| formula | case | functional | remark | threshold defect concentration (10% decrease in lattice thermal conductivity κ$_{lat}$, 300 K) [per cm³] | threshold defect concentration (50% decrease in lattice thermal conductivity κ$_{lat}$, 300 K) [per cm³] |
|---|---|---|---|---|---|
| beta-silicon carbide | Fe interstitial defect ($\mathrm{Fe_{i}}$), charge +2, no free-carrier scattering | PBEsol (partly with r2SCAN force constants) + T-matrix and Boltzmann transport | the same calculation in r2SCAN missed its lab check on dopants that give free carriers; the defect's scattering is probably a little low; may not be converged in the phonon mesh | 6.9e+18 | 9.6e+19 |